clean (110) surface of RuAl, surface Ru atom (bonded to H, 6 Al and 4 Ru, and to C and B of the adsorbate; 0.1 Å above the adsorbate-free surface's top heavy atom; one of 2 alike) beside intact adsorbed BMe3, θ = 1.00 nm⁻²; r2SCAN ΔSCF on r2SCAN+rVV10 geometries (remark: its lab check passed, but had no case like this); Ru 3d5/2 chemical shift referenced to the substrate's own Ru 3d5/2 line 0.19 eV; Ru 3d5/2 CLS in the initial-state approximation, relative to the substrate peak 0.28 eV; relaxation contribution to the Ru 3d5/2 chemical shift with respect to the substrate peak -0.09 eV
bare W(110), Ru atom (in C5H5Ru; bonded to 5 C, and to 4 W of the surface) of the adsorbed product of the step RuCp2 → Ru(C5H5)* + C5H5*, coverage 0.88 per nm²; RPBE ΔSCF on r2SCAN+rVV10 geometries (remark: not checked against measurements; the product may have lower forms; less sure for a transition metal in a compound); core-level Ru 3d5/2 binding-energy shift (relative to Ru bonded to 10 C in gaseous RuCp2, after adding the adsorbate-free surface's work function) -1.38 eV